{"formula": "Co2 Pt1 Y5", "sg": "I4/mcm", "xc": "r2SCAN meta-GGA", "ΔHf [eV/atom]": -0.40}
{"formula": "Ca1 Sn9 Y2", "sg": "P4/mmm", "xc": "r2SCAN meta-GGA", "density of states at the Fermi level with spin-orbit coupling [per eV per atom]": 0.57}
{"formula": "RbNiCrCl6", "sg": "P312", "xc": "r²SCAN+U+rVV10", "magnetization M [μ_B/atom]": 0.11}
{"formula": "Pd3 Rh2 Y1", "sg": "Cmmm", "xc": "r2SCAN meta-GGA", "mean Bader basin volume V_Bader of Y [Å3]": 15.2, "mean Bader basin volume V_Bader of Pd [Å3]": 17.3, "mean Bader basin volume V_Bader of Rh [Å3]": 17.9}
{"formula": "α-calcium zinc phosphate", "xc": "r2SCAN meta-GGA", "mean Bader basin volume V_Bader of Ca [Å3]": 12.1, "mean Bader basin volume V_Bader of Zn [Å3]": 10.6, "mean Bader basin volume V_Bader of P [Å3]": 2.8, "mean Bader basin volume V_Bader of O [Å3]": 15.5}
{"formula": "Al1 Rb2 Sb2 Tl1", "sg": "Ibam", "xc": "r²SCAN+rVV10", "effective electron mass in the a direction [m_e]": 0.20, "effective electron mass in the c direction [m_e]": 0.33, "electron effective mass along [010] [m_e]": 8.1}
{"formula": "LuNiGa2", "sg": "Cmcm", "xc": "r2SCAN meta-GGA", "nearest-neighbour Ni–Ga distance [Å]": 2.46, "nearest-neighbour Lu–Ni distance [Å]": 2.77}
{"formula": "gasparite-(Ce) (cerous arsenate)", "xc": "r²SCAN+U", "ΔE_hull [meV/atom]": 6, "density ρ [g/cm³]": 5.66}